Simulation summary

ScIn3S6 (space group #146), substitutional antimony on the sulfur site (site 2 of 2), 1 in every 18 substituted by DFT-HSE06 (remark: doubtful: it includes the strain energy of another functional's geometry) => substitution energy 2.8 eV
CaY6Se8 (space group #225), neutral vacancy on the yttrium sublattice, 60-site supercell by r2SCAN+rVV10 (remark: doubtful) => density of states within about 0.4 eV of the Fermi level 0.311 states/eV per atom